First-principles data

1. Ba2YOsO6 (Fm-3m), Hf substituting for Y, 1 in 4: GGA-PBEsol (remark: not the ground state; doubtful) substitution energy -0.76 eV
2. La4Cu8Ge2SbP5 (Fmm2): r²SCAN density of states within about 0.4 eV of the Fermi level 0.177 states/eV per atom, energy of mixing from La2Cu4GeSb3 and La2Cu4GeP3 in the P-4m2 structure 4.237 meV/atom
3. Ta2MoGe2Si4 (C2, no. 5), (001)-oriented surface, 19.8 Å thick layer: vdW-DF-cx work function 4.10 eV
4. HgWO4 (C2/c, no. 15), substitutional zinc impurity at the mercury site, 1 out of 4: GGA-PBEsol substitution energy -1.74 eV
5. La6IrCoPt2 (R3, no. 146), substitutional yttrium impurity at the lanthanum site (site 2 of 2), 1 out of 24: vdW-DF2 density of states within about 0.4 eV of the Fermi level 0.819 states/eV per atom
6. Ag3AsO4 (P-43n): HISS density of states within about 0.4 eV of the Fermi level 0.000 states/eV per atom
7. Nb2Ru4LiIn (P4/mmm): r²SCAN volume 15.1 Å³/atom
8. Ta4RhCo (P4/mcc), (101) surface, 5.8 Å film: HSE (remark: doubtful: it includes the strain energy of another functional's geometry) surface energy 2.86 J/m2